* elementary step NH3* → NH2* + H* over Mo(321) in the presence of 1.2 adsorbed PhEt molecules per nm², 1.67 nm² cell, PhEt: ethylbenzene: optB88-vdW//rev-vdW-DF2 (remark: not checked against measurements) reaction energy (each species adsorbed separately) -1.45 eV
* decomposition of adsorbed hexafluoroacetylacetonate to adsorbed CF3C(O)CC(CF3)O and adsorbed H on Rh(100), hfac: hexafluoroacetylacetonate: r²SCAN+rVV10//rev-vdW-DF2 (remark: not checked against measurements) reaction energy (each species adsorbed separately) -0.37 eV
* dissociation of adsorbed RhCl2 into adsorbed RhCl and Cl on AlCl-precovered Al/Rh-terminated RhAl(110) (5.9 AlCl/nm²), 1.01 nm² cell: r²SCAN+rVV10//rev-vdW-DF2 (remark: this method puts whole depositions too far uphill; the layer rearranges into a higher form than its reference, and a lower one may exist; an adsorbed state may be short-lived) reaction energy (each species adsorbed separately) -2.77 eV
* otherwise H-covered Ge(110), reaction F* + H* → HF(g) (recombinative desorption) at two bonded surface atoms (Ge-F and Ge-H), 1.36 nm² cell: HSE06-D3(BJ)//r²SCAN+rVV10 with a CCSD(T) cluster correction (remark: not checked against measurements) reaction energy (to the separated products) 1.71 eV, reaction energy (to the adsorbed products, before desorption) 1.43 eV, desorption energy of the gaseous product 0.29 eV
* conversion of Al(CH3CH(CH2)CH3)2* and RuF5* into Al(CH3CH(CH2)CH3)2F* and RuF4* on aluminum/ruthenium-terminated RuAl(110): r²SCAN+rVV10//rev-vdW-DF2 (remark: this method puts whole depositions too far uphill; the energy of spin polarization is rev-vdW-DF2's; the slab's lower magnetic state isn't used) reaction energy (each species adsorbed separately) -1.53 eV
* the reaction AlHI2* → AlI2* + H* on Al-terminated D023-ZrAl3(110): optB88-vdW//rev-vdW-DF2 (remark: this method puts whole depositions too far uphill) reaction energy (each species adsorbed separately) 0.17 eV
* porous organosilicate glass (SiCOH) with two methyl groups to three Si (modelled as Si27C18O45H54), reaction Si-CH3 + HBr → Si-Br + CH4 of one molecule with one Si-CH3 bond, at one 1.84 Å bond picked for a low product, with the attacked Si bonded to 3 O and 1 C, and the leaving C to 3 H and 1 Si at angles of 110°, 111° and 111° to the bond: PBE0-D3(BJ) on r²SCAN+rVV10 geometries (remark: the same calculation in r2SCAN+rVV10 missed its lab check on reaction energies; the glass is a bond-switching model) reaction energy (from the free gas and the empty glass, with the by-product removed to the gas, negative if favourable) -1.04 eV
* the reaction AlH(CH3)2Cl* + NiCl* → Al(CH3)2Cl* + NiHCl* on Al-terminated NiAl(100): RPBE//rev-vdW-DF2 (remark: this method puts whole depositions too far uphill; a bond is so stretched that an adsorbate may be little more than its pieces) reaction energy (each species adsorbed separately) -0.30 eV
* CHCHCCHCH(ads) → CHCHCCHC(ads) + H(ads) on the Ir(100) surface: rev-vdW-DF2 (remark: not checked against measurements) reaction energy (each species adsorbed separately) 0.44 eV
* AlN(10-10) surface with one NH2 on every surface Al atom and one H on every surface N atom, etch step *Al + *NH + HF(g) + H2O(g) → *Al-F + *NH-H + H2O(g) (HF splitting its H-F bond over Al and NH, with H2O as the proton's relay), 0.93 nm² cell: r²SCAN+rVV10 (remark: not checked against measurements; other bonds change too) reaction energy (from the separated reactants to the separated products) -0.88 eV
* the reaction CH3C(CH2)CH2* → CH3C(CH)CH2* + H* on Al/Cu-terminated θ-CuAl2(101): rev-vdW-DF2 (remark: not checked against measurements; the surface itself rearranges) reaction energy (each species adsorbed separately) 0.20 eV
* the reaction cyclo[CH(SiCl3)CHCHCHCH]* → cyclo[CH(SiCl2)CHCHCHCH]* + Cl* on Si-terminated Mo5Si3(110): RPBE//rev-vdW-DF2 (remark: not checked against measurements) reaction energy (each species adsorbed separately) -0.75 eV
* reaction SiFI3* → SiI3* + F* on Si-terminated ZrSi2(021) (axes c < a < b): r²SCAN+rVV10//rev-vdW-DF2 (remark: not checked against measurements) reaction energy (each species adsorbed separately) -1.23 eV
* Si(100)-(2×1), with one H on each dimer atom, reaction Si-H* + SiH2(NMe2)2 → Si-SiH2(NMe2)* + HNMe2 (ligand exchange on a hydrogen-ended surface), 1.18 nm² cell: HSE06-D3(BJ)//r²SCAN+rVV10 with a CCSD(T) cluster correction (remark: not checked against measurements; the by-product is still bonded) reaction energy (from the separated reactants to the adsorbed products, before desorption) 0.44 eV
* reaction Co(iPr-amd)2* → Co(iPr-amd)* + iPr-amd* on Co/Si-terminated CoSi2(110), iPr-amd: N,N'-diisopropylacetamidinate: rev-vdW-DF2 (remark: this method puts whole depositions too far uphill) reaction energy (each species adsorbed separately) -3.17 eV
* CH3CH(CH3)NCHCHNC(CH2)CH3* dissociation to CH3CH(CH3)NCH* and CH3C(CH2)NCH* on the mixed Ni/Si termination of NiSi(010) (b < a < c setting): RPBE//rev-vdW-DF2 (remark: not checked against measurements; may include a sideways shift of the top layer, which this method favours) reaction energy (each species adsorbed separately) 0.04 eV
* Si2H6* + Cl* → SiH3SiH2* + HCl* on Ru(0001) predosed to 5.9 Cl per nm², 1.02 nm² cell: rev-vdW-DF2 (remark: not checked against measurements; an adsorbate has partly split; it may split as it lands) reaction energy (each species adsorbed separately) 0.42 eV
* cyclo[CH2CH2CH2CH2CH2CH2CHCH]* + * → cyclo[CH2CH2CH2CHCH2CH2CHCH]* + H* over Pt(111): optB88-vdW//rev-vdW-DF2 (remark: not checked against measurements) reaction energy (each species adsorbed separately) 0.13 eV
* elementary reaction TiF4(ads) + SiCl3(ads) → TiF3(ads) + SiCl3F(ads) on the Si/Ti-terminated (131) surface of C54-TiSi2 in the a < b < c setting: RPBE//rev-vdW-DF2 (remark: this method puts whole depositions too far uphill) reaction energy (each species adsorbed separately) 0.97 eV
* the reaction Hf(NH2)Cp2Cl2* → Hf(NH2)Cp2Cl* + Cl* on Hf/N-terminated HfN(100): r²SCAN+rVV10//rev-vdW-DF2 (remark: this method puts whole depositions too far uphill; an adsorbate's ring lies on the surface, and has nearly left its metal) reaction energy (each species adsorbed separately) -0.72 eV
* α-cristobalite SiO2(101) surface with 4.9 single silanol groups/nm², reaction Al-O-H* + Zr(NMe2)4 → Al-O-Zr(NMe2)3* + HNMe2 (next cycle's ligand exchange; following O-H* + AlMe3 → O-AlMe2* + CH4 and then O-AlMe2* + H2O → O-AlMe(OH)* + CH4 and then O-AlMe(OH)* + H2O → O-Al(OH)2* + CH4; the grafted Al is bonded to one O and one OH of the surface), 1.63 nm² cell: rev-vdW-DF2//r²SCAN+rVV10 (remark: not checked against measurements; other bonds change too; the starting surface has a lower form) reaction energy (from the separated reactants to the separated products) -1.06 eV, reaction energy (from the separated reactants to the adsorbed products, before desorption) -2.78 eV, desorption energy of the gaseous product 1.72 eV
* cyclo[CH(SiI2)CHCHCHCH]* → cyclo[CH(SiI)CHCHCHCH]* + I* on the Mo/Si-terminated tetragonal MoSi2(110) surface: r²SCAN+rVV10//rev-vdW-DF2 (remark: not checked against measurements) reaction energy (each species adsorbed separately) -0.19 eV
* fluorinated β-Ga2O3(010), θ(F) = 11.6 nm⁻², ligand transfer F* + AlCl(CH3)2 → Cl* + AlF(CH3)2, which hands Cl to a top Ga atom (originally bonded to 3 F and 2 O; already with 1 Cl in place of as many F), 1.37 nm² cell: RPBE//r²SCAN+rVV10 (remark: not checked against measurements; other bonds change too; the ligand ends on another atom; the surface is metastable, as it has a lower form) reaction energy (from the most strongly bound state found to the separated products) 0.77 eV
* CH3CH2CH2(ads) → CH3CHCH2(ads) + H(ads) on Al/Cu-terminated η2-CuAl(001) in the b < c < a axis setting: optB88-vdW//rev-vdW-DF2 (remark: not checked against measurements) reaction energy (each species adsorbed separately) 0.07 eV
* amorphous Si3N4 slab bearing 4.3 NH2 and 4.3 NH per square nanometer of surface, etch step (*N)SiF3 + HF(g) + NH3(g) → *NH + NH3(g) + SiF4(g) (HF breaking the last Si-N back bond, with NH3 as the proton's relay; once the site has reacted with 2 HF), at the Si that starts bonded to F at 1.57, F at 1.58, F at 1.59 and N at 1.68 Å, whose 1.68 Å bond breaks, 1.16 nm² cell: HSE06-D3(BJ)//r²SCAN+rVV10 (remark: not checked against measurements; its edge-sharing tetrahedra may be unusually reactive; one patch of a glass that a learned potential made; one site of one small amorphous model; the reference surface relaxed to a lower form; the surface is metastable, as it has a lower form) reaction energy (from the separated reactants to the separated products) -0.67 eV, reaction energy (from the separated reactants to the adsorbed products, before desorption) -2.01 eV, desorption energy of both gaseous products 1.34 eV
* (111) face of β-PbF2, ligand transfer F* + SiHCl(CH3)2 → Cl* + SiHF(CH3)2, which hands Cl to a top Pb atom (originally bonded to 7 F), 1.35 nm² cell: ωB97M-V//r²SCAN+rVV10 (remark: not checked against measurements; may include a rearrangement of the surface; other bonds change too) reaction energy (from the separated reactants to the separated products) -0.82 eV, desorption energy of the gaseous product 0.42 eV
* fluorinated (-111) surface of monoclinic HfO2 with 18.3 F atoms per nm², ligand transfer F* + Al(CH3)3 → CH3* + AlF(CH3)2, which hands CH3 to a top Hf atom (originally bonded to 5 F and 3 O; already with 2 CH3 in place of as many F), 1.31 nm² cell: HSE06-D3(BJ)//r²SCAN+rVV10 (remark: not checked against measurements; a surface atom is also pulled from its site; the starting surface has a lower form; the surface is metastable, as it has a lower form) reaction energy (from the separated reactants to the separated products) 0.77 eV, reaction energy (from the separated reactants to the adsorbed products, before desorption) -1.42 eV, desorption energy of the gaseous product 2.19 eV
* SiH3Cl* → SiH3* + Cl* step on Si-terminated NbSi2(10-12) at a CH3O precoverage of 7.8 nm⁻², 1.53 nm² cell: rev-vdW-DF2 (remark: not checked against measurements; the surface itself rearranges; an adsorbed state may be short-lived; it may split as it lands; the layer rearranges into a higher form than its reference, and a lower one may exist) reaction energy (each species adsorbed separately) 0.37 eV
* loss of one F atom from adsorbed SiFI to the Si/Ti-terminated Ti5Si3(0001) surface, leaving SiI* and F*: RPBE//rev-vdW-DF2 (remark: not checked against measurements; the program warned about an electronic state) reaction energy (each species adsorbed separately) -0.59 eV
* reaction Si(CH3)2(OC(CF3)(CHC(CF3)(O)))* → hfac* + Si(CH3)2* on Cu(111), hfac: hexafluoroacetylacetonate: RPBE//rev-vdW-DF2 (remark: not checked against measurements) reaction energy (each species adsorbed separately) -0.22 eV
* a-Al2SiO5, reaction Si-O + H2 → Si-H + H-O of one molecule with one Si-O bond, mean over 3 typical bonds: r²SCAN+rVV10 (remark: this method missed its lab check on reaction energies; a learned potential made the glass; the search is unsure in glasses with a metal; at some sites the attacked bond doesn't fully break) reaction energy (from the free gas and the empty glass, negative if favourable) 1.53 eV
* H-terminated Ge(001)-(2×1) except at the reaction site, reaction I* + H* → HI(g) (recombinative desorption) at neighbouring atoms of two dimers in one row (Ge-I and Sn-H), 2.56 nm² cell: HSE06-D3(BJ)//r²SCAN+rVV10 (remark: not checked against measurements) reaction energy (to the separated products) 2.37 eV